Within r2SCAN, an O atom (bonded to 3 In and 1 Zn; 2.65 Å from the defect) at an O vacancy (charge 0; the missing O was bonded to 2 In and 2 Zn; nearest metals Zn at 1.4 Å, In at 1.8 Å, Zn at 1.9 Å, In at 2.5 Å and In at 3.5 Å) in amorphous 2:1:3 indium-gallium-zinc oxide (remark: such values missed their lab check; a learned potential made the glass) is found to have a C_Q(¹⁷O) of 1.01 MHz and an electric field gradient asymmetry parameter of 0.84.
Within r2SCAN, an O atom (bonded to 1 In and 2 Ga; to 1 In, 2 Ga and 1 Zn without the defect; 3.97 Å from the defect) at interstitial H (charge -1; as H on metal; nearest metals Zn at 1.6 Å, Ga at 1.8 Å, Ga at 2.4 Å, Ga at 2.8 Å and Ga at 2.9 Å) in amorphous 1:4:1 indium-gallium-zinc oxide (remark: such values missed their lab check; a learned potential made the glass; usually not the lowest form at this charge; includes a lasting rearrangement of the glass) is found to have a C_Q(¹⁷O) of 4.95 MHz and an electric field gradient asymmetry parameter of 0.62.